DFT results

PET-OMat-S (machine-learned potential) gives Ti2AlC MAX phase (6 GPa) a lowest zone-center optical phonon frequency (negative if imaginary) of 97.93 cm⁻¹.
SevenNet-l3i5 (machine-learned potential) predicts that ZnSnPAs in No. 24 has a lowest zone-center optical phonon frequency (negative if imaginary) of 69.41 cm⁻¹.
PBEsol gives Ge3Si in R3m (-2.4% biaxial strain in the (11-20) plane) a lowest zone-center optical phonon frequency (negative if imaginary) of 56.02 cm⁻¹.
PET-OMAD-S+D3(BJ) (machine-learned potential) gives SnF2Br2 in No. 65 a lowest zone-center optical phonon frequency (negative if imaginary) of 51.95 cm⁻¹.
PBE predicts that CuPt-ordered InGaAs2 (biaxial ε∥ = -0.5%, (0001) plane) has a lowest zone-center optical phonon frequency (negative if imaginary) of 48.44 cm⁻¹.
PET-OMat-S (machine-learned potential) predicts that Cr2GaAs in No. 4 has a lowest zone-center optical phonon frequency (negative if imaginary) of 104.0 cm⁻¹.
CHGNet 0.3.0 (machine-learned potential) gives MnAu2 in No. 139 a lowest zone-center optical phonon frequency (negative if imaginary) of 61.41 cm⁻¹.
PBE+U predicts that TiO2 in No. 154 has a lowest zone-center optical phonon frequency (negative if imaginary) of -26.91 cm⁻¹.
MACE-MPA-0 (machine-learned potential) gives Ge5S2Se3 in C2/m a lowest zone-center optical phonon frequency (negative if imaginary) of -70.78 cm⁻¹.
GFN1-xTB (tight binding) gives GeSi14C in No. 156 a lowest zone-center optical phonon frequency (negative if imaginary) of -84.59 cm⁻¹.
MACE-MPA-0 (machine-learned potential) predicts that NiGeC in No. 216 has a lowest zone-center optical phonon frequency (negative if imaginary) of 30.30 cm⁻¹.
EAM (force field) gives TiW in Cmmm a lowest zone-center optical phonon frequency (negative if imaginary) of 99.47 cm⁻¹.
PET-OMAD-S (machine-learned potential) gives rock-salt TiN in No. 225 (+1.5% biaxial strain in (001), no Poisson relaxation) a lowest zone-center optical phonon frequency (negative if imaginary) of 493.2 cm⁻¹.
optB88-vdW predicts that B2 OsSi (strained +3% in shear between [110] and [001]) has a lowest zone-center optical phonon frequency (negative if imaginary) of 177.6 cm⁻¹.
SevenNet-l3i5 (machine-learned potential) predicts that Sr2CaHf3O9 in P4/mmm has a lowest zone-center optical phonon frequency (negative if imaginary) of -127.3 cm⁻¹.
MACE-MPA-0 (machine-learned potential) predicts that α-WO3 in No. 129 has a lowest zone-center optical phonon frequency (negative if imaginary) of -54.80 cm⁻¹.
SevenNet-0 (machine-learned potential) gives HfZrGe2 in P4/mmm a lowest zone-center optical phonon frequency (negative if imaginary) of 44.82 cm⁻¹.
PET-OMat-S (machine-learned potential) gives Ba2ScTaO6 in P4/mmm a lowest zone-center optical phonon frequency (negative if imaginary) of -112.1 cm⁻¹.
LDA predicts that NbRuSb in No. 216 (at the lattice parameters of NbCoSb) has a lowest zone-center optical phonon frequency (negative if imaginary) of 242.2 cm⁻¹.
SevenNet-0+D3(BJ) (machine-learned potential) predicts that Sc2ZrHfO7 in Cmc21 has a lowest zone-center optical phonon frequency (negative if imaginary) of -173.3 cm⁻¹.
MACE-MPA-0 (machine-learned potential) predicts that LiNbO2 in No. 194 has a lowest zone-center optical phonon frequency (negative if imaginary) of 62.98 cm⁻¹.
PET-OMAD-S (machine-learned potential) gives ZrSn3S8 in R-3m a lowest zone-center optical phonon frequency (negative if imaginary) of 43.98 cm⁻¹.
PBEsol predicts that vacancy-ordered double perovskite Cs2TeI6 has a lowest zone-center optical phonon frequency (negative if imaginary) of 11.15 cm⁻¹, an average ε∞ of 5.978, a directionally averaged long-wavelength refractive index of 2.445 and a birefringence Δn (ne − no) of 0.000.
PET-OMat-S (machine-learned potential) gives NbMoN2 in No. 156 a lowest zone-center optical phonon frequency (negative if imaginary) of 81.55 cm⁻¹.
PBEsol predicts that HfVN2 in No. 187 (biaxial ε∥ = +2.4%, (0001) plane) has a lowest zone-center optical phonon frequency (negative if imaginary) of 142.1 cm⁻¹.
PET-OMat-S (machine-learned potential) gives VFe2 in No. 164 a lowest zone-center optical phonon frequency (negative if imaginary) of 69.81 cm⁻¹.
RPBE gives YPbPS in P4/mmm a lowest zone-center optical phonon frequency (negative if imaginary) of 62.99 cm⁻¹.
PET-MAD-S 1.6 (machine-learned potential) gives CuInSe2 in No. 156 (biaxial ε∥ = -1%, (0001) plane) a lowest zone-center optical phonon frequency (negative if imaginary) of 32.80 cm⁻¹.
Stillinger-Weber (force field) predicts that CdHgS2 in No. 115 (at the lattice parameters of CdHgSe2) has a lowest zone-center optical phonon frequency (negative if imaginary) of 98.15 cm⁻¹.
PET-OMat-S (machine-learned potential) gives GeSb2S2Te2 in No. 8 a lowest zone-center optical phonon frequency (negative if imaginary) of -142.0 cm⁻¹.
PET-OMat-S (machine-learned potential) predicts that Be4Se3S in No. 215 has a lowest zone-center optical phonon frequency (negative if imaginary) of 142.4 cm⁻¹.
SevenNet-0 (machine-learned potential) predicts that zinc-blende CdTe in F-43m (-3% biaxial strain in the (001) plane) has a lowest zone-center optical phonon frequency (negative if imaginary) of 129.6 cm⁻¹.